DFT results

- Li4LaBi2 [P4_2/mnm]: r2SCAN μ_0M 0.055 T, spin polarization at the Fermi level -4 %
- Ba2CePaO6 [Fm-3m]: r2SCAN μ_0M 0.064 T
- CrV3(PO4)6 [R3]: r²SCAN+U μ_0M 0.082 T
- Eu2PI [R-3m]: r²SCAN+rVV10 μ_0M 1.32 T, spin polarization at the Fermi level 99 %
- FePd2Zn [P4/mmm]: r2SCAN μ_0M 0.75 T, spin polarization at the Fermi level -53 %
- La2ScPt2 [P4/mbm]: r2SCAN μ_0M 0.025 T, spin polarization at the Fermi level 2 %
- CoRh4Zn2Sn [P4/mmm]: r2SCAN μ_0M 0.35 T, spin polarization at the Fermi level -30 %
- TiFe4Ni15 [P4/mmm]: r2SCAN μ_0M 1.15 T, spin polarization at the Fermi level -58 %
- triiron aluminide [P2/m]: r2SCAN μ_0M 1.79 T, spin polarization at the Fermi level -20 % [measured: Fe3Al (Fm-3m): saturation magnetisation = 1.1 T (293 K)]
- KNa2TiCl6 [P1]: r²SCAN+U+rVV10 μ_0M 0.045 T
- Ni15GaGe4 [P4/mmm]: r2SCAN μ_0M 0.094 T, spin polarization at the Fermi level -69 %
- AcMo(BO3)2 [R-3]: r²SCAN+U μ_0M 0.28 T
- Sr3P [R-3m]: r²SCAN+rVV10 μ_0M 0.048 T, spin polarization at the Fermi level -24 %
- Ba2Cu2FeO6 [C2/m]: r²SCAN+U μ_0M 0.15 T, spin polarization at the Fermi level 100 %
- Y2CoRhB2N2 [P-4m2]: r2SCAN μ_0M 0.020 T, spin polarization at the Fermi level -27 %
- Y8Ge5Sb [I-4]: r2SCAN μ_0M 0.025 T, spin polarization at the Fermi level 41 %